When Na at the Mg position in cubic MgO (space group No. 225) (net spin 1 μB at charge 0 and 0 μB at charge -1) is calculated with HISS (remark: such values missed their lab check), the effective harmonic phonon energy of the q = 0 potential energy curve in the 0/-1 configuration coordinate diagram is 57 meV, the ΔE_rel at q = -1, initial geometry q = 0 is 1.49 eV, the Huang–Rhys factor S for relaxation in charge state -1 from the geometry of charge state 0 is 21, the effective harmonic phonon energy of the q = -1 potential energy curve in the 0/-1 configuration coordinate diagram is 64 meV and the spectral width of the emission at T = 0 K (e⁻ capture, initial q = 0) is 0.76 eV.
When Si at the Ga position paired with Ca at the Ga position in alpha-GaN (net spin 1 μB at charge +1 and 0 μB at charge 0) is calculated with HSE06 (remark: such values missed their lab check), the effective harmonic phonon energy of the q = +1 potential energy curve in the +1/0 configuration coordinate diagram is 31 meV, the ΔE_rel at q = 0, initial geometry q = +1 is 0.64 eV, the Huang–Rhys factor S for relaxation in charge state 0 from the geometry of charge state +1 is 16, the effective harmonic phonon energy of the q = 0 potential energy curve in the +1/0 configuration coordinate diagram is 35 meV and the spectral width of the emission at T = 0 K (e⁻ capture, initial q = +1) is 0.41 eV.
We ran r2SCAN on the F interstitial in α-quartz O2Si (net spin 1 μB at charge 0 and 0 μB at charge -1) (remark: such values missed their lab check) and found that its effective harmonic phonon energy of the q = 0 potential energy curve in the 0/-1 configuration coordinate diagram is 24 meV, its ΔE_rel at q = -1, initial geometry q = 0 is 1.53 eV, its Huang–Rhys factor S for relaxation in charge state -1 from the geometry of charge state 0 is 40, its effective harmonic phonon energy of the q = -1 potential energy curve in the 0/-1 configuration coordinate diagram is 32 meV and its spectral width of the emission at T = 0 K (e⁻ capture, initial q = 0) is 0.68 eV.
When a vacant Ga site paired with a Zn-on-Ga antisite in monoclinic GaInO4Zn (space group No. 10) (with its cations ordered, net spin 3 μB at charge +1 and 2 μB at charge 0, in a metastable form at charge +1) is calculated with DD-r2SCAN (remark: the same atoms are lower as another defect; such values missed their lab check), the effective harmonic phonon energy of the q = +1 potential energy curve in the +1/0 configuration coordinate diagram is 21 meV, the ΔE_rel at q = 0, initial geometry q = +1 is 1.38 eV, the Huang–Rhys factor S for relaxation in charge state 0 from the geometry of charge state +1 is 44, the effective harmonic phonon energy of the q = 0 potential energy curve in the +1/0 configuration coordinate diagram is 28 meV and the spectral width of the emission at T = 0 K (e⁻ capture, initial q = +1) is 0.50 eV.
We ran r2SCAN on Ag at the Zr position in monoclinic O2Zr (net spin 0 μB at charge +1 and 1 μB at charge 0) (remark: the same atoms are lower as another defect; the spin is unsure; one charge is never the lowest (negative U); one vibration describes it poorly; such values missed their lab check) and found that its effective harmonic phonon energy of the q = +1 potential energy curve in the +1/0 configuration coordinate diagram is 80 meV, its Huang–Rhys factor S for relaxation in charge state 0 from the geometry of charge state +1 is 49 and its effective harmonic phonon energy of the q = 0 potential energy curve in the +1/0 configuration coordinate diagram is 29 meV.
We ran HSE06 on Al at the Hf position in polar orthorhombic HfO2 (space group No. 29) (net spin 2 μB at charge +1 and 1 μB at charge 0) (remark: the same atoms are lower as another defect; such values missed their lab check) and found that its effective harmonic phonon energy of the q = +1 potential energy curve in the +1/0 configuration coordinate diagram is 28 meV, its ΔE_rel at q = 0, initial geometry q = +1 is 1.32 eV, its Huang–Rhys factor S for relaxation in charge state 0 from the geometry of charge state +1 is 36, its effective harmonic phonon energy of the q = 0 potential energy curve in the +1/0 configuration coordinate diagram is 31 meV and its spectral width of the emission at T = 0 K (e⁻ capture, initial q = +1) is 0.55 eV.
When Na at the Ca position in fluorite CaF2 (net spin 2 μB at charge +1 and 1 μB at charge 0) is calculated with r2SCAN (remark: one charge would lose its carrier to a band; such values missed their lab check), the effective harmonic phonon energy of the q = +1 potential energy curve in the +1/0 configuration coordinate diagram is 28 meV, the ΔE_rel at q = 0, initial geometry q = +1 is 2.16 eV, the Huang–Rhys factor S for relaxation in charge state 0 from the geometry of charge state +1 is 58, the effective harmonic phonon energy of the q = 0 potential energy curve in the +1/0 configuration coordinate diagram is 33 meV and the spectral width of the emission at T = 0 K (e⁻ capture, initial q = +1) is 0.60 eV.
We ran r2SCAN on Se on As's site next to a vacancy of As in zinc-blende GaAs (space group F-43m) (net spin 0 μB at charge 0 and 1 μB at charge -1) (remark: one charge is never the lowest (negative U); the same atoms are lower as another defect; it has rearranged away from the named sites; one vibration describes it poorly; such values missed their lab check) and found that its effective harmonic phonon energy of the q = 0 potential energy curve in the 0/-1 configuration coordinate diagram is 11 meV, its Huang–Rhys factor S for relaxation in charge state -1 from the geometry of charge state 0 is 85 and its effective harmonic phonon energy of the q = -1 potential energy curve in the 0/-1 configuration coordinate diagram is 10 meV.
When a vacant In site paired with Mg at the In position in bixbyite In2O3 (on the In site with 6 O neighbours at a mean 2.18 Å and the In site with 6 O neighbours at a mean 2.19 Å, net spin 4 μB at charge +2 and 3 μB at charge +1) is calculated with r2SCAN (remark: the same atoms are lower as another defect; one charge would lose its carrier to a band; such values missed their lab check), the effective harmonic phonon energy of the q = +2 potential energy curve in the +2/+1 configuration coordinate diagram is 17 meV, the ΔE_rel at q = +1, initial geometry q = +2 is 0.43 eV, the Huang–Rhys factor S for relaxation in charge state +1 from the geometry of charge state +2 is 12, the effective harmonic phonon energy of the q = +1 potential energy curve in the +2/+1 configuration coordinate diagram is 22 meV and the spectral width of the emission at T = 0 K (e⁻ capture, initial q = +2) is 0.34 eV.
When Ge at the Si position paired with C at the Si position in β-N4Si3 (net spin 1 μB at charge +1 and 0 μB at charge 0, in a metastable form at charge 0) is calculated with DD-r2SCAN (remark: one vibration describes it poorly; such values missed their lab check), the effective harmonic phonon energy of the q = +1 potential energy curve in the +1/0 configuration coordinate diagram is 43 meV, the Huang–Rhys factor S for relaxation in charge state 0 from the geometry of charge state +1 is 20, the effective harmonic phonon energy of the q = 0 potential energy curve in the +1/0 configuration coordinate diagram is 70 meV and the spectral width of the emission at T = 0 K (e⁻ capture, initial q = +1) is 0.43 eV.
We ran r2SCAN on Te on O's site in wurtzite ZnO (space group P63mc) (net spin 1 μB at charge +1 and 0 μB at charge 0) (remark: such values missed their lab check) and found that its effective harmonic phonon energy of the q = +1 potential energy curve in the +1/0 configuration coordinate diagram is 19 meV, its ΔE_rel at q = 0, initial geometry q = +1 is 0.50 eV, its Huang–Rhys factor S for relaxation in charge state 0 from the geometry of charge state +1 is 16, its effective harmonic phonon energy of the q = 0 potential energy curve in the +1/0 configuration coordinate diagram is 22 meV and its spectral width of the emission at T = 0 K (e⁻ capture, initial q = +1) is 0.34 eV.